DFT results

Sb/GaAs(110) (single adatom, bare surface)
functional: DFT (PBEsol)
remark: the same calculation in r2SCAN+rVV10 missed its lab check on barriers
minimum activation energy for surface diffusion by hopping: 0.297 eV
second-lowest directional hopping barrier for surface diffusion: 1.118 eV

Ti-alloyed polar Pca2₁ Hf0.5Zr0.5O2 with Ti on 12.5% of cation sites, (111) film, in-plane biaxial strain -2%, a single quasi-random Hf14Zr14Ti4O64 configuration
functional: r2SCAN+rVV10
volume/cation: 32.11 Å^3
mean polar off-site displacement of the anion sublattice from fluorite: 0.300 Å
σ∥ (mean in-plane stress, tensile positive): -8.2 GPa